Computed values

Within rev-vdW-DF2, an adlayer of NO on Al-terminated D023-ZrAl3(110) (supercell area of 1.47 nm²) (remark: not checked against measurements; the surface itself rearranges) is found to have an average binding energy per adsorbate at 8.2 per nm², with negative meaning bound of -2.59 eV. Within optB88-vdW//rev-vdW-DF2, AlF* on Ir(100) (supercell area of 1.19 nm²) (remark: not checked against measurements) is found to have an average binding energy per adsorbate at 0.8 per nm², with negative meaning bound of -3.94 eV, an average binding energy per adsorbate at 3.4 per nm², with negative meaning bound of -4.13 eV, an average binding energy per adsorbate at 6.7 per nm², with negative meaning bound of -4.14 eV, an average binding energy per adsorbate at 8.4 per nm², with negative meaning bound of -4.06 eV, an average binding energy per adsorbate at 10.1 per nm², with negative meaning bound of -3.96 eV and an average binding energy per adsorbate at 11.8 per nm², with negative meaning bound of -3.80 eV. the CH3 adlayer on the Al-terminated Ni2Al3(10-11) surface (supercell area of 1.21 nm²) was studied in RPBE//rev-vdW-DF2 (remark: not checked against measurements), where its average binding energy per adsorbate at 0.8 per nm², with negative meaning bound equals -2.27 eV, its average binding energy per adsorbate at 4.1 per nm², with negative meaning bound equals -2.16 eV, its average binding energy per adsorbate at 5.8 per nm², with negative meaning bound equals -2.01 eV, its average binding energy per adsorbate at 8.3 per nm², with negative meaning bound equals -1.81 eV, its average binding energy per adsorbate at 9.1 per nm², with negative meaning bound equals -1.60 eV and its average binding energy per adsorbate at 9.9 per nm², with negative meaning bound equals -1.44 eV.